Computed values

hybrid DFT (HSE06) run on NaMgBr3 (R-3) finished: theoretical energy gap = 5.46 eV
r2SCAN+rVV10 run on NaBiSe2 (R-3m) finished: compression modulus = 41 GPa
HSE06+D3 run on Cu2MnTe2 (R-3m) finished: cell volume per atom = 20.5 A^3/atom
hybrid DFT (HSE06) run on Zn2S (Pa-3) finished: magnetic moment per atom = 0.00 μB per atom
an optimally tuned hybrid (PBE-based, with a spin-orbit correction) run on wurtzite-kesterite silver zinc tin sulfide finished: theoretical difference between the minimum direct gap and the fundamental gap with the optimally tuned hybrid functional = 0.00 eV
optB86b-vdW run on K4AuO (Cmcm) finished: theoretical energy gap = 0.00 eV
hybrid DFT (HSE06) run on α-AgGaO2 (R-3m) finished: formation energy per atom = -1.28 eV atom⁻¹
linear response in r2SCAN run on ZrNbCu (P4/nmm), spin-orbit: if heavy finished: electron-phonon mass enhancement parameter λ = 0.70
r2SCAN+rVV10 run on Na3BiSe3 (P2_13) finished: cell volume per atom = 25.0 A^3/atom
HSE06+D3 run on MgTeO3 (magnesium tellurite) (R-3) finished: magnetic moment per atom = 0.00 μB per atom
r2SCAN+rVV10 run on Cs2RbBaBi4O12 (P4/mmm) finished: plasma frequency ωp along a = 2.82 eV, b-axis plasma energy ħω_p = 2.82 eV, ħω_p,c = 2.04 eV, max. eigenvalue of the ωp tensor = 2.82 eV
DFT-PBEsol run on La2NiSe2S2 (I4/mmm) finished: formation energy per atom = -1.62 eV atom⁻¹
DFT (r2SCAN) run on Mg2VP3N8 (R3) finished: magnetic moment per atom = 0.00 μB per atom
r2SCAN+U run on Cu3BO3 (copper(I) borate) (R-3c) finished: compression modulus = 89 GPa
r2SCAN with independent particles and HSE06's gap run on In2GaSiS3 (P-3m1) finished: spread in the absorption edge across light polarizations = 1.37 eV, electronic contribution to the relative permittivity at the independent-particle level = 7.20, theoretical maximum solar cell efficiency for a film 500 nm thick = 25.3 %, α(589 nm) = 2.02 per μm
a learned potential, harmonic, on a structure that the potential relaxed and DFT didn't run on Na6Cu3Ti2GeO12 (C2/m) finished: MLIP-predicted lowest ω_opt(Γ) (< 0 if imaginary) = 116 cm^-1, highest Γ-point phonon frequency without LO-TO splitting (machine-learning potential) = 658 cm^-1, lowest phonon frequency at cell-doubling wavevectors from a machine-learning potential (negative if imaginary) = 78 cm^-1, imaginary soft-mode frequency from an ML potential (most negative value, 0 if none) = 0 cm^-1, MLIP maximum phonon frequency = 692 cm^-1, average phonon frequency from a machine-learning interatomic potential = 338 cm^-1